DFT results

Formula	Space group	Case	Theory	Remark	Result
GaN	P6₃mc	Ge_Ga at an a-type edge threading dislocation, Burgers vector 1/3⟨11-20⟩, line along [0001], glide plane (1-100), core structure: 5/7 ring, one defect per 10.4 Å of line	HSE06 on r²SCAN geometries	not checked against measurements	most stable charge state (at the core, Fermi level 51% of the way up the gap) 1 e; most stable charge state (in the bulk, Fermi level 51% of the way up the gap) 1 e; transition level above the bulk valence band (+1/-1, at the core) 2.13 eV
MoO₂Cl₂* → MoOCl₂* + O* on Mo(110) precovered with 10.7 NH/nm²	-	1.12 nm² cell	rev-vdW-DF2	the layer rearranges into a higher form than its reference, and a lower one may exist	Mo-O distance in the transition state (breaking bond) 3.06 Å; magnitude of the transition state's imaginary frequency (rigid slab) 88 cm-1; net Bader charge on the adsorbate in the transition state -2.15 e; zero-point correction to the forward barrier -0.03 eV
the asymmetric 40° grain boundary (8 -5 2)/(1 -3 1) in L10 TiAl	-	-	r²SCAN + Landauer transport	this method missed its lab check on pure metals' clean boundaries; a form of nearly equal energy has another resistance; without spin, though a magnetic state lies lower; its magnetic state is unsure; its electronic or magnetic state is unsure	specific resistance 1.75 fΩ m²; mean electron reflection probability (incident from the (8 -5 2) grain) 59.7 %; mean electron reflection probability (incident from the (1 -3 1) grain) 60.0 %; Landauer conductance per area 0.3423 ×10¹⁵ S/m²
zincblende CSi	-	P-on-C substitution, charge +1, no free-carrier scattering	HSE06 (partly with r²SCAN force constants) + T-matrix and Boltzmann transport	the same calculation in r2SCAN missed its lab check on dopants that give free carriers; the defect's scattering is probably a little low; may not be converged in the phonon mesh	lattice thermal conductivity at 300 K (1e17 defects/cm³) 540 W/(m K); lattice thermal conductivity at 300 K (1e18 defects/cm³) 534 W/(m K); lattice thermal conductivity at 300 K (1e19 defects/cm³) 484 W/(m K); lattice thermal conductivity at 300 K (1e20 defects/cm³) 338 W/(m K); lattice thermal conductivity at 300 K (1e21 defects/cm³) 180 W/(m K)